| formula | space group | system | method | result |
|---|---|---|---|---|
| monoclinic Ti6CN5 | C2/m | (010) surface plane, film thickness 9.0 Å | GGA-PBE | DOS near E_F (about ±0.2 eV) 0.424 states/eV per atom |
| zinc blende BSb | - | neutral Cu in an interstitial position, boron-rich, 32 atoms/cell | GGA-PBEsol | formation energy E_f 2.54 eV |
| cubic MgZr3 | Pm-3m | (111) surface plane, film thickness 5.1 Å | GGA-PBE | DOS near E_F (about ±0.2 eV) 1.551 states/eV per atom |
| tetragonal GeO2 | - | As substituting for O, 1 out of 16 | GGA-PBE | net spin magnetisation per cell 1 μB; maximum atom-resolved spin moment 0.293 μB |